Calculated properties

We ran r²SCAN on Nb4Cu3 (P6/mmm) and found that its formation energy is 0.01 eV/atom.
We ran r²SCAN on Zn$_2$RuZr (Pmmn) and found that its formation energy is -0.35 eV/atom.
We ran r²SCAN on Sn$_4$RhMg (I4/mcm) and found that its formation energy is -0.21 eV/atom.
We ran r2SCAN+rVV10 on potassium tetrachlorozincate (No. 33) and found that its formation energy is -1.96 eV/atom.
We ran r²SCAN on Co$_3$LaGe$_2$ (P6$_3$/mmc) and found that its formation energy is -0.38 eV/atom.
We ran r²SCAN on FePt4Zn3 (Pmma) and found that its formation energy is -0.53 eV/atom.
When Mn$_2$O$_3$F (Amm2) is calculated with r2SCAN+U, the formation energy is -2.08 eV/atom.
When Zr11VO24 (Pmm2) is calculated with r2SCAN+U, the formation energy is -3.69 eV/atom.
We ran r²SCAN on AlYH$_6$ (R$\bar{3}$m) and found that its formation energy is -0.35 eV/atom.
When TiCsSe$_2$ (C2/c) is calculated with r2SCAN+rVV10, the formation energy is -1.47 eV/atom.
When InAu$_2$NiO$_6$ (C2/c) is calculated with r2SCAN+U, the formation energy is -0.81 eV/atom.
We ran r²SCAN on SrIr2GeAs (I4mm) and found that its formation energy is -0.70 eV/atom.
When GaV$_3$ (Fm$\bar{3}$m) is calculated with r²SCAN, the formation energy is -0.28 eV/atom.
When RuTl$_2$Br$_6$ (P4/mnc) is calculated with r2SCAN+rVV10, the formation energy is -0.68 eV/atom.
When SnGeSe$_2$ (P2$_1$/m) is calculated with r2SCAN+rVV10, the formation energy is -0.33 eV/atom.
When SnMn$_2$CsCl$_8$ (P$\bar{3}$) is calculated with r2SCAN+U+rVV10, the formation energy is -1.51 eV/atom.